Simulation summary

We ran r2SCAN+rVV10 on YCrNbO7 (space group P-1) and found that its formation energy is -2.72 eV per atom.

We ran r2SCAN meta-GGA on Ti3MoN5 (space group Cmc21) and found that its formation energy is -1.47 eV per atom.

When NiPd4Hg3 (space group P4/mmm) is calculated with r2SCAN meta-GGA, the formation energy is -0.15 eV per atom.

We ran r2SCAN meta-GGA on InGa2Ge3 (space group P-3m1) and found that its formation energy is 0.03 eV per atom.

When CuHgO2 (space group P21/c) is calculated with r2SCAN+rVV10, the formation energy is -0.59 eV per atom.

We ran DFT (PBEsol) on Mg2Pd2H (space group Cmce) and found that its formation energy is -0.57 eV per atom.

When Fe3Ni4Zn (space group P4/mmm) is calculated with r2SCAN meta-GGA, the formation energy is -0.12 eV per atom.

When MgPtSn2 (space group Cmcm) is calculated with r2SCAN meta-GGA, the formation energy is -0.41 eV per atom.

When In2Ge3Sb2 (space group Imm2) is calculated with r2SCAN+rVV10, the formation energy is -0.03 eV per atom.

We ran r2SCAN meta-GGA on SrSn2As2 (space group R-3m) and found that its formation energy is -0.63 eV per atom.

When HfZnP (space group R-3m) is calculated with r2SCAN+rVV10, the formation energy is -0.66 eV per atom.

We ran r2SCAN meta-GGA on Ti2CuSn (space group P4/nmm) and found that its formation energy is -0.25 eV per atom.

We ran r2SCAN meta-GGA on NbCoB (space group Cmcm) and found that its formation energy is -0.51 eV per atom.

We ran r2SCAN+rVV10 on La2PdAg2Bi4 (space group Cmcm) and found that its formation energy is -0.66 eV per atom.

When FeCoAl3 (space group P3m1) is calculated with r2SCAN meta-GGA, the formation energy is -0.24 eV per atom.

When Nb3NiSi2 (space group Pmm2) is calculated with r2SCAN meta-GGA, the formation energy is -0.61 eV per atom.

When ScHf2ZrTaC5 (space group R3m) is calculated with r2SCAN meta-GGA, the formation energy is -0.93 eV per atom.

We ran r2SCAN meta-GGA on Ba3Rh2Bi4 (space group I212121) (no spin) and found that its formation energy is -0.59 eV per atom.

When Cu8Bi (space group P-3) is calculated with r2SCAN meta-GGA, the formation energy is 0.02 eV per atom.

When NiTe2 (space group Pnnm) is calculated with r2SCAN+rVV10, the formation energy is -0.18 eV per atom. Experiment gives NiTe2 (P-3m1) a formation enthalpy of -21 kcal/mol (298 K).

When cubic Laves phase YCo2 is calculated with r2SCAN meta-GGA, the formation energy is -0.08 eV per atom.

When Co2ZrSe3 (space group P21/m) is calculated with r2SCAN+rVV10, the formation energy is -0.80 eV per atom.

We ran r2SCAN meta-GGA on Zn3GeO5 (space group Pca21) and found that its formation energy is -1.69 eV per atom.

When Y4Ge (space group P-421c) is calculated with r2SCAN meta-GGA, the formation energy is -0.35 eV per atom.